DFT results

According to r2SCAN meta-GGA, CaAgN [I4/mmm, No. 139] has a ρ_calc of 4.88 g/cm³, an E_compound − E_competing phases of 102 meV per atom and an E_coh per atom of 3.72 eV atom⁻¹.

According to r2SCAN meta-GGA, AcNi2As2 [Pnma, No. 62] has a ρ_calc of 8.72 g/cm³, an E_compound − E_competing phases of 1 meV per atom, an E_coh per atom of 4.60 eV atom⁻¹ and a density of states at the Fermi level of 0.43 per eV per atom.

At the r²SCAN+rVV10 level, CdAl2SiP4 [I-4, No. 82] shows a ρ_calc of 3.20 g/cm³, an E_compound − E_competing phases of 34 meV per atom and an E_coh per atom of 3.96 eV atom⁻¹.

According to DFT (PBEsol), BaNi2B2 [I4/mmm, No. 139] has a ρ_calc of 6.26 g/cm³, an E_compound − E_competing phases of 148 meV per atom and a density of states at the Fermi level of 0.66 per eV per atom.

At the r²SCAN+U level, perovskite CdVO3 [Pnma, No. 62] shows a ρ_calc of 6.58 g/cm³ and an E_compound − E_competing phases of 45 meV per atom.

At the r2SCAN meta-GGA level, Mg4In2N [Cmmm, No. 65] shows a ρ_calc of 4.45 g/cm³, an E_compound − E_competing phases of 21 meV per atom, an E_coh per atom of 2.74 eV atom⁻¹ and a density of states at the Fermi level of 0.19 per eV per atom.

According to r²SCAN+rVV10, CuGaGeTe4 [I-4] has a ρ_calc of 5.80 g/cm³, an E_compound − E_competing phases of -1 meV per atom and an E_coh per atom of 3.24 eV atom⁻¹.

At the r2SCAN meta-GGA level, LiAu3 [I4/mmm, No. 139] shows a ρ_calc of 15.11 g/cm³, an E_compound − E_competing phases of 7 meV per atom, an E_coh per atom of 3.32 eV atom⁻¹ and a density of states at the Fermi level of 0.21 per eV per atom.